Simulation summary

We ran HSE on Ir2Sn2SeS (Pc) (-1.2% biaxial strain in the (010) plane) and found that its calculated smallest direct gap is 1.463 eV, its energy relative to the unstrained cell is 5.361 meV/atom and its mean in-plane stress, positive in tension is -3.760 GPa.
When CuSiBiS (R3m) is calculated with r²SCAN, the onset of strong absorption (10 per μm) is 1.621 eV, the reflectance at 589 nm is 38.83 %, the refractive index at 589 nm is 3.933, the extinction coefficient at 589 nm is 1.175, the refractive index at 193 nm is 1.835 and the extinction coefficient at 193 nm is 2.064.
We ran GGA-PBEsol on orthorhombic Fe3CoNi8 intermetallic (Cmmm, No. 65) (+1.5% (001) biaxial strain, out-of-plane dimension fixed) and found that its net moment is 1.3 μB/atom.
We ran HSE12 on monoclinic Sb2PTe3 (Cm, No. 8) and found that its calculated band gap is 0.0 eV.